trigonal SnS2(0001) covered by cubic ThSe(100)
functional: r²SCAN+rVV10
minimum atom–atom distance between film and substrate: 2.55 Å
dipole potential step across the interface: -3.29 eV

P-3m1 Nd2O2Se(01-11) on Pm-3m SrTiO3(100)
functional: r²SCAN+rVV10 with HSE06 band edges
remark: 4f levels left out
hole barrier from Nd2O2Se into SrTiO3: 1.62 eV
electron barrier from SrTiO3 into Nd2O2Se: 1.27 eV

cubic InAs(110) covered by orthorhombic LaGaO3(001)
functional: r²SCAN+rVV10
separation work: 0.811 J/m2
minimum atom–atom distance between film and substrate: 2.16 Å
dipole potential step across the interface: -0.329 eV

tetragonal ZrSiO4(110) covered by cubic CrN(100)
functional: r²SCAN+rVV10
separation work: 1.33 J/m2
minimum atom–atom distance between film and substrate: 1.88 Å
dipole potential step across the interface: -1.04 eV

P-31c Ti6O(0001) on P63/mmc MoSe2(0001)
functional: r²SCAN+rVV10 with HSE06 band edges
remark: this method failed a lab check: a barrier's change between two metals on one substrate
Schottky barrier to the conduction band: 0.577 eV
Schottky barrier to the valence band: 0.824 eV

Pm-3m CoAl(110) on Cmcm CaTi2O4(001)
functional: r²SCAN+rVV10
separation work: 2.22 J/m2
minimum atom–atom distance between film and substrate: 1.87 Å
contact potential difference (CPD): 2.08 eV

tetragonal Cu2CdSiTe4(001)/orthorhombic Ba2In2O5(100)
functional: r²SCAN+rVV10 with HSE06 band edges
hole barrier from Cu2CdSiTe4 into Ba2In2O5: 0.840 eV
electron barrier from Ba2In2O5 into Cu2CdSiTe4: -0.200 eV

NbNi/a-Al2O3 stack
functional: r²SCAN
remark: a learned potential made the glass
electrode work function (WF) after interface cleavage: 4.01 eV
work of separation W_sep without relaxation: 2.23 J/m2